We ran r²SCAN on YOI (P4/nmm) and found that its D_calc is 5.21 g/cc, its decomposition energy (negative if stable) is -107 meV atom⁻¹ and its atomisation energy per atom is 5.75 eV atom⁻¹.